Computed values

## polar orthorhombic (Pca21) Hf0.5Zr0.5O2 with Ni on 9.38% of the cation sites and compensating vacancies on 4.69% of the O sites, stress-free, one quasi-random Zr15Hf14Ni3O61 cell
r2SCAN+rVV10 results
Q<sub>Bader</sub>(Ni), mean: 1.30 e
Q<sub>Bader</sub>(Hf), mean: 2.71 e
Q<sub>Bader</sub>(Zr), mean: 2.69 e
Q<sub>Bader</sub>(O), mean: -1.35 e

## uncovered (110) face of tungsten, Cl atom (bonded to Mo, and to 3 W of the surface; one of 2 alike) of intact adsorbed MoCl5, coverage 0.88 per nm²
r2SCAN on r2SCAN+rVV10 geometries results
remark: may be in another magnetic state; at best metastable, as a reacted form is lower
ground-state Bader charge of Cl: -0.61 e
Bader charge on core-ionised Cl, counting the hole's positive charge: -0.10 e
increase in the adsorbate's Bader electron population with the core hole (an overestimate of the charge transfer): 0.63